Simulation summary

PdMn (Pm-3m), on the lattice of HgMn; RPBE; density of states within about 0.4 eV of the Fermi level: 0.570 states/eV per atom; largest spin moment on one atom: 4.277 μB [observed: unstrained PdMn (P4/mmm): ordered moment = 4.4 μB (for Mn, neutron diffraction)]